Simulation summary

With r2SCAN+D4, we obtain for La3As2Cl2 in No. 166 a formation energy of -2.20 eV per atom.
In the lab, LiClO4 (Pnma) shows a formation enthalpy of -380.74 kJ/mol (298.15 K). With r2SCAN meta-GGA, we obtain for lithium perchlorate (LiClO4) in No. 62 a formation energy of -0.65 eV per atom.
Calculations on LaSbI6 in No. 1 with r2SCAN meta-GGA yield a formation energy of -1.05 eV per atom.
With r2SCAN meta-GGA, we obtain for NaBa2BiSe in No. 194 a formation energy of -1.46 eV per atom.
With r2SCAN meta-GGA, we obtain for CoIrAl2 in No. 225 a formation energy of -0.82 eV per atom.
With r2SCAN meta-GGA, we obtain for ScNb2C3 in No. 164 a formation energy of -0.73 eV per atom.
Calculations on KAg2VS4 in No. 121 with r2SCAN meta-GGA yield a formation energy of -0.78 eV per atom.
Calculations on PdHf2Te2 in No. 139 with DFT (PBEsol) yield a formation energy of -0.63 eV per atom.
With r2SCAN+rVV10, we obtain for Ag12Te in No. 129 a formation energy of 0.01 eV per atom.
With r2SCAN+rVV10, we obtain for Bi7Se11 in P-3m1 a formation energy of -0.39 eV per atom.
With r2SCAN meta-GGA, we obtain for Na4Pt3Bi2 in No. 189 a formation energy of -0.34 eV per atom.
Calculations on yttrium sesquiselenide (Y2Se3) in No. 70 with r2SCAN+rVV10 yield a formation energy of -2.19 eV per atom.
Calculations on RbHfON in No. 61 with r2SCAN+rVV10 yield a formation energy of -2.06 eV per atom.
Calculations on Na5InC12(BH4)2 in No. 156 with r2SCAN+rVV10 yield a formation energy of -0.16 eV per atom.
With r2SCAN meta-GGA, we obtain for CuGePSe in No. 160 a formation energy of -0.20 eV per atom.
In experiments on Cu3As (phase not stated), the formation enthalpy is -2.8 kcal/mol, or -0.0304 eV/atom (298 K). Calculations on copper(I) arsenide (Cu3As) in No. 194 with DFT (PBEsol) yield a formation energy of 0.03 eV per atom.